formula	system	theory	remark	indium-115 quadrupolar coupling C_Q [MHz]	asymmetry ηQ of the quadrupole coupling tensor
amorphous In-Zn mixed oxide with a molar In-to-Zn ratio of 5:1	In atom (bonded to 5 O; to 4 O without the defect; 2.99 Å from the defect) at interstitial H (charge -1; as a hydroxyl; nearest metals In at 2.6 Å, In at 2.7 Å, In at 2.7 Å, In at 3.0 Å and In at 3.1 Å)	r²SCAN	such values missed their lab check, which had only other elements; a learned potential made the glass; it may ionize in a larger cell; metals trap two of the electrons, and in HSE06 such forms are almost never as stable as charge +1; includes a lasting rearrangement of the glass	-315	0.84
amorphous In-Ga mixed oxide with a molar In-to-Ga ratio of 2:1	In atom (with a share of the trapped electrons; neighbours O at 2.12, 2.23, 2.28 and 2.43 Å; nearest metal Ga at 2.96 Å; 1.72 Å from the defect) at an O vacancy (charge 0; the missing O was bonded to 2 In and 1 Ga; nearest metals In at 1.7 Å, Ga at 1.9 Å, In at 2.4 Å, In at 3.4 Å and In at 3.4 Å)	LAK on r²SCAN geometries	such values missed their lab check, which had only other elements; a learned potential made the glass; it may ionize in a larger cell	-305	0.41